DFT results

crystal  symmetry  method  result
Au4Sn5Bi  Immm  DFT-r2SCAN  DOS at EF with SOC 0.51 per eV per atom
MgZr2 intermetallic  I4/mmm  DFT-r2SCAN  real part of the dielectric function at 633 nm -2.5; ε2 at 633 nm 23
SrGaO2Cl  C2/m  DFT-r2SCAN  mean Bader charge on strontium atoms 1.63 e; mean Bader charge on gallium atoms 1.93 e; mean Bader charge on oxygen atoms -1.37 e; mean Bader charge on chlorine atoms -0.83 e
BaCrCoP2 (barium chromium cobalt phosphide)  I-4m2  DFT-r2SCAN  heat of formation -0.9 eV per atom
Sc2NiAs2 (scandium nickel arsenide)  P6_3/mmc  DFT-r2SCAN  bare plasma frequency ωpl 2.06 eV; rms Fermi velocity ⟨v_F²⟩^(1/2) 3.39 ×10⁵ m/s; ρλ 43.3 ×10⁻¹⁶ Ω m²; smallest intraband plasma frequency 1.65 eV; largest principal value of ωp 2.23 eV; product of resistivity and electron mean free path along the most favourable axis 39.4 ×10⁻¹⁶ Ω m²
ZrGeTeSe3  Cmc2_1  r2SCAN+rVV10  computed lowest direct bandgap 0.65 eV; computed E_gap with SO coupling 0.50 eV
RbIn2AcCl6 (rubidium indium actinium chloride)  R3  r2SCAN+rVV10  mean Bader charge on rubidium atoms 0.86 e; mean Bader charge on indium atoms 0.78 e; mean Bader charge on actinium atoms 2.25 e; mean Bader charge on chlorine atoms -0.78 e
CoPdZn2  P4/mmm  DFT-r2SCAN  unscreened free-electron (Drude) plasma energy 5.99 eV; unscreened plasma energy (minimum over polarisation directions) 5.70 eV; energy of the lowest plasmon mode 12.68 eV; −ε1/ε2 at 633 nm 0.33; solar absorptance at zero transmittance 38 %; VLT (10 nm film) 33 %